Simulation summary

hexagonal Al2 S1 Se1 (P-6m2) by rev-vdW-DF2 => V/N 23 Å3/atom
hexagonal As1 Fe1 Ir1 (P-62m) by LDA => V/N 14 Å3/atom
tetragonal Au1 La3 N3 (P4/mmm) by HSE06 => V/N 18 Å3/atom
monoclinic Ge4 Nb1 Ni4 W3 (Pm), +1.5% biaxial strain in the (001) plane by HSE06 => V/N 14 Å3/atom